Simulation summary

bare α-Al$_2$O$_3$ (0001) substrate, C atom (bonded to 3 H and Si; C-Si 1.85 Å) of intact adsorbed SiMe2(NMe2)2, coverage 0.73 per nm²
functional: r2SCAN on r2SCAN+rVV10 geometries
remark: at best metastable, as a reacted form is lower
Bader atomic charge q(C) in the electronic ground state: -0.80 e
q$_{Bader}$(C) with the core hole (hole charge included): -1.46 e
Bader electron gain ΔN of the adsorbate in response to core ionization (overestimates the transferred charge): 0.09

rhombohedral Sb2Te3 in R-3m, H on Te's site, on the 6c site with 3 Sb neighbours at a mean 3.00 Å
functional: HSE
remark: this charge state isn't settled
shortest H–Sb bond length, q = +1: 1.74 Å
H off-site displacement, q = +1: 1.24 Å
shortest H–Sb bond length, q = -1: 1.73 Å
H off-site displacement, q = -1: 1.43 Å